First-principles data

* pristine palladium (111) substrate, surface Pd atom (bonded to H and 9 Pd; level with the adsorbate-free surface's top heavy atom; one of 3 alike) beside reacted SiHMe3 (split into C3H9Si (on Pd) and H (on Pd)), coverage 0.95 per nm²: r2SCAN ΔSCF on r2SCAN+rVV10 geometries (remark: its lab check passed, but had no case like this; other products may be lower) E_B(Pd 3d5/2) (E_F = 0, calibrated to one experimental line) 335.08 eV, binding energy offset of the palladium 3d5/2 photoemission peak from the substrate's own peak 0.00 eV, initial-state contribution to the Pd 3d5/2 core-level shift relative to the substrate peak -0.29 eV, Pd 3d5/2 XPS shift due to final-state effects, measured from the substrate's own peak 0.29 eV